InScBa2S5 (space group Cmc2_1) | DFT-r2SCAN | refractive index na (E ∥ a) 2.409 | refractive index for light polarized along the b axis 2.333 | n (E ∥ c) 2.317
SnZnSrSe4 (space group Ama2) | DFT-r2SCAN | refractive index na (E ∥ a) 2.329 | refractive index for light polarized along the b axis 2.440 | n (E ∥ c) 2.646
Zn3CdO4 (space group Pmn2_1) | DFT-r2SCAN | refractive index na (E ∥ a) 2.234 | refractive index for light polarized along the b axis 2.231 | n (E ∥ c) 2.234
Sn3SrS4 (space group Pm) | r2SCAN and r2SCAN+rVV10 | index of refraction (polarization at polar angle 18° from z, azimuth 180° from x) 3.111 | index of refraction (polarization at polar angle 72° from z, azimuth 0° from x) 3.319 | refractive index for light polarized along the b axis 3.499
AuSiP (space group R3m) | DFT-r2SCAN | no 3.429 | n (E ∥ c) 3.594
Li2CdSnS4 (space group Pmn21) | DFT-r2SCAN | refractive index na (E ∥ a) 2.177 | refractive index for light polarized along the b axis 2.081 | n (E ∥ c) 2.158
NaSb3F10 (space group P6_3) | DFT-r2SCAN | no 1.621 | n (E ∥ c) 1.524
BaGa2As2O7 (space group R32) | DFT-r2SCAN | no 1.774 | n (E ∥ c) 1.684